formula  symmetry  theory  B_0 [GPa]
RbAlC2O6  R-3  PBEsol  65
trigonal rubidium sodium rhodium hydride (Rb₂NaRhH₆)  P3̄m1, trigonal  PBEsol  13
monoclinic Li₂GeSe₃  Cc, monoclinic  PBEsol  29
monoclinic cadmium tin zinc telluride (CdSnZn₂Te₄)  C2/m, monoclinic  PET-OMat-S (machine-learned potential)  47
cubic magnesium telluride (MgTe)  F4̄3m, cubic  r²SCAN  38
FeMo5Ge2  P-4m2  PBEsol  237
rhombohedral iridium nickel silicide (IrNiSi₄)  R3̄m, rhombohedral  PBEsol  176
LiZn2ScSe4  I-42m  MACE-MPA-0 (machine-learned potential)  41